TPSS gives a neutral hafnium vacancy in tetragonal Hf1 Pt2 Si2 in I4/mmm, #139 (periodic cell with 25 atoms) a density of states within about 0.4 eV of the Fermi energy of 0.528 states/eV per atom.
HSE06 predicts that a barium-for-calcium substitution in tetragonal calcium thioaluminate in I422, #97 (1 out of 4) has a ΔE_sub of -0.71 eV.
HSEsol predicts that neutral antisite tellurium on the selenium sublattice (site 2 of 3) in triclinic Hf4 S3 Se3 Te2 in P1, #1 (periodic cell with 24 atoms) has a density of states within about 0.4 eV of the Fermi energy of 0.131 states/eV per atom.
r2SCAN predicts that a vanadium-for-niobium substitution (8-fold site) in tetragonal Cr1 Mo3 Nb4 in P4/mmm, #123 (1 out of 16) has a density of states within about 0.4 eV of the Fermi energy of 0.788 states/eV per atom.